## Np2CmO6 [C2]
r²SCAN+U results
Cm spin moment magnitude (with SOC): 6.19 μB
net spin magnetisation including spin-orbit coupling: 11.58 μB per formula unit

## indium protactinium selenide InPa2Se6 [C2/m, #12]
r²SCAN+rVV10 results
magnitude of the spin contribution to the protactinium magnetic moment in the presence of SOC: 0.39 μB

## K2ScPaTe4 [P2/m]
r²SCAN+rVV10 results
magnitude of the spin contribution to the scandium magnetic moment in the presence of SOC: 0.21 μB
magnitude of the spin contribution to the protactinium magnetic moment in the presence of SOC: 1.23 μB

## thallium europium bromide TlEu2Br6 [P-31m, #162]
r²SCAN+rVV10 results
magnitude of the spin contribution to the europium magnetic moment in the presence of SOC: 6.47 μB
net spin magnetisation including spin-orbit coupling: 12.95 μB per formula unit

## K3Np2PuS6 [C2/m]
r²SCAN+rVV10 results
magnitude of the spin contribution to the neptunium magnetic moment in the presence of SOC: 3.50 μB
magnitude of the spin contribution to the plutonium magnetic moment in the presence of SOC: 4.62 μB
net spin magnetisation including spin-orbit coupling: 12.60 μB per formula unit

## Gd-Rh-Au-In compound Gd3RhAu2In3 [P-62m, #189]
r2SCAN results
magnitude of the spin contribution to the gadolinium magnetic moment in the presence of SOC: 7.11 μB

## plutonium iron zinc hydride PuFeZn2H8 [P-3m1, #164]
r2SCAN results
magnitude of the spin contribution to the plutonium magnetic moment in the presence of SOC: 4.57 μB
magnitude of the spin contribution to the iron magnetic moment in the presence of SOC: 0.37 μB
net spin magnetisation including spin-orbit coupling: 5.83 μB per formula unit

## Co-Ni-Ir compound Co6Ni5Ir [Cmmm, #65]
r2SCAN results
magnitude of the spin contribution to the cobalt magnetic moment in the presence of SOC: 2.02 μB
magnitude of the spin contribution to the nickel magnetic moment in the presence of SOC: 0.78 μB
magnitude of the spin contribution to the iridium magnetic moment in the presence of SOC: 0.75 μB
net spin magnetisation including spin-orbit coupling: 15.72 μB per formula unit

## barium yttrium rhenium oxide Ba4YRe2O12 [R-3m, #166]
r2SCAN results
magnitude of the spin contribution to the rhenium magnetic moment in the presence of SOC: 0.19 μB
net spin magnetisation including spin-orbit coupling: 0.93 μB per formula unit

## Ni-Pd-Pt compound Ni3Pd2Pt3 [Pmmm, #47]
r2SCAN results
magnitude of the spin contribution to the nickel magnetic moment in the presence of SOC: 0.97 μB
magnitude of the spin contribution to the palladium magnetic moment in the presence of SOC: 0.32 μB
net spin magnetisation including spin-orbit coupling: 4.26 μB per formula unit

## Tl2La2PaS6 [C2/m]
r²SCAN+rVV10 results
magnitude of the spin contribution to the protactinium magnetic moment in the presence of SOC: 0.80 μB
net spin magnetisation including spin-orbit coupling: 0.93 μB per formula unit

## thallium cerium bromide TlCeBr4 [C2/c, #15]
r²SCAN+U results
magnitude of the spin contribution to the cerium magnetic moment in the presence of SOC: 0.99 μB
net spin magnetisation including spin-orbit coupling: 0.99 μB per formula unit

## sodium calcium iridium oxide Na2CaIrO4 [P2/m, #10]
r2SCAN results
magnitude of the spin contribution to the iridium magnetic moment in the presence of SOC: 0.42 μB

## V2Pd4Au3 [C2/m]
r2SCAN results
magnitude of the spin contribution to the vanadium magnetic moment in the presence of SOC: 1.96 μB

## scandium rhodium iridium boride Sc2Rh3Ir3B4 [P2/m, #10]
r2SCAN results
magnitude of the spin contribution to the scandium magnetic moment in the presence of SOC: 0.25 μB

## thallium plutonium zirconium sulfide Tl4Pu3ZrS8 [R-3m, #166]
r²SCAN+rVV10 results
magnitude of the spin contribution to the plutonium magnetic moment in the presence of SOC: 4.63 μB
magnitude of the spin contribution to the zirconium magnetic moment in the presence of SOC: 0.16 μB

## Mn2Ni9Te [P4/mmm]
r2SCAN results
magnitude of the spin contribution to the manganese magnetic moment in the presence of SOC: 3.58 μB
net spin magnetisation including spin-orbit coupling: 12.51 μB per formula unit

## mercury indium protactinium iodide HgIn2PaI6 [R3, #146]
r²SCAN+rVV10 results
magnitude of the spin contribution to the protactinium magnetic moment in the presence of SOC: 0.95 μB
net spin magnetisation including spin-orbit coupling: 0.94 μB per formula unit

## Na3PuO4(OH)2 [Fdd2, #43]
r2SCAN results
magnitude of the spin contribution to the plutonium magnetic moment in the presence of SOC: 0.94 μB
net spin magnetisation including spin-orbit coupling: 0.96 μB per formula unit

## rubidium silver neptunium bromide RbAgNpBr6 [P-31c, #163]
r²SCAN+U results
magnitude of the spin contribution to the neptunium magnetic moment in the presence of SOC: 2.85 μB
net spin magnetisation including spin-orbit coupling: 2.88 μB per formula unit

## calcium plutonium selenide Ca4PuSe5 [I4/mmm, #139]
r²SCAN+rVV10 results
magnitude of the spin contribution to the plutonium magnetic moment in the presence of SOC: 5.03 μB

## iron tantalum sulfide Fe2TaS3 [P21/m, #11]
r²SCAN+rVV10 results
magnitude of the spin contribution to the tantalum magnetic moment in the presence of SOC: 0.31 μB
net spin magnetisation including spin-orbit coupling: 4.92 μB per formula unit

## NpO(PO4) [Pnma, #62]
r²SCAN+U results
magnitude of the spin contribution to the neptunium magnetic moment in the presence of SOC: 1.68 μB

## Hf-Ti-Co-Ir compound HfTiCoIr [F-43m, #216]
r2SCAN results
magnitude of the spin contribution to the cobalt magnetic moment in the presence of SOC: 1.64 μB
magnitude of the spin contribution to the iridium magnetic moment in the presence of SOC: 0.19 μB
net spin magnetisation including spin-orbit coupling: 1.76 μB per formula unit